According to HSE06 hybrid DFT, a neutral H interstitial in Ba3Sc2WO9 in P-3m1 (30-atom cell, from the pure elements) (remark: doubtful: it includes the strain energy of another functional's geometry) has an E_f of 1.5 eV.
According to PET-OMat-S (machine-learned potential), Zn₄Pd₃Mg₂ in No. 12 (remark: without LO-TO splitting) has a highest optical phonon frequency at Γ of 274 1/cm.